WMoSe3Te (space group P3m1, #156), 1 + 1 superlattice
functional: PET-OMat-S+D3(BJ) (machine-learned potential)
volume per atom: 20.9 Å3/atom

PdPtSi2 (space group P21/m), 1 + 1 superlattice
functional: PBEsol
E_f: -0.70 eV/atom

SnSi3 (tin silicide) (space group Pmn21, #31)
functional: HSE06
calculated band gap E_g: 0.75 eV

Cd4TeSSe2 (space group P3m1, #156), 1 + 1 superlattice
functional: r2SCAN
volume per atom: 29.5 Å3/atom